DFT results

| Crystal | Space group | Functional | Result |
|---|---|---|---|
| YNa₃F₆ | R3 | a switching path (energies and Berry phases in r²SCAN) | ideal switching field 55.2 MV/cm |
| Pt₂IrTh | P4/mmm | r²SCAN | mass density 18.47 g/cm3; cohesive energy Ec 7.05 eV per atom; DOS at the Fermi level 0.643 per eV per atom |
| ZrSc | Pmmn | r²SCAN, fully quasi-harmonic | orientationally averaged coefficient of linear thermal expansion αL at 300 K from fully quasiharmonic r²SCAN calculations 6.8 ×10⁻⁶ K⁻¹ |
| CaGeTe₂ | Fd-3m | r²SCAN+rVV10 | ΔEf -0.90 eV per atom |
| tetragonal SiS₂ | I-42d | HSE06 | calculated Eg 3.88 eV |
| BiNaS₂ | C2/c | r²SCAN, of the electrons alone, at long wavelengths | refr. index 3.056; linear birefringence 0.627 |
| Cu₄CaP₂ | R-3m | r²SCAN | volume per atom 14.7 Å³ per atom |
| cubic K2TeBr6 | Fm-3m | r²SCAN+rVV10 | ΔEf -1.13 eV per atom |
| LiBCl₄ | P-42c | LDA | absorption length at 30.4 nm (TDDFT) 297.7 nm; absorption length at 58.4 nm (TDDFT) 11.4 nm; R(30.4 nm) from TDDFT 0.29 %; R(58.4 nm) from TDDFT 8.6 %; ratio of the absorption depth at 30.4 nm to that at 58.4 nm 26.1 |
| PdBaSi | P2₁3 | r²SCAN+rVV10 | volume per atom 24.7 Å³ per atom |
| Nb₃TeBr₇ | P3m1 | r²SCAN+rVV10 | calculated direct band gap 0.87 eV |
| SbNF₈ | Cm | r²SCAN+D4 | volume per atom 15.1 Å³ per atom |
| GaRh₂Mg | Fm-3m | PBEsol | ρph(300 K) along the most conductive axis 3.56 μΩ-cm; electrical resistivity anisotropy ratio (max/min) 1.00; ρph(77 K) from Ziman's resistivity formula 0.53 μΩ-cm; temperature coefficient of the phonon-limited resistivity at 300 K 0.37 % per K; electron mean free time in the Drude model at 300 K 39.5 fs; DFT-PBEsol intraband plasma frequency 5.91 eV |
| Ir₂SrBP | Fdd2 | a learned potential, on a structure that the potential relaxed and DFT didn't | volume after relaxation with a machine-learning interatomic potential instead of DFT 16.82 Å³ per atom; E_f (MLIP energy and geometry, not DFT-relaxed) -0.627 eV per atom; machine-learned force field energy above the hull of competing phases (MLFF-optimised geometry, not optimised by DFT) 124 meV atom⁻¹ |
| Cu₂Ca₃NaO₆ | Cm | PBEsol | magnetization M 0.00 Bohr magnetons per atom |
| CaSbS₂I | C2/m | HSE06 | calculated Eg 1.96 eV |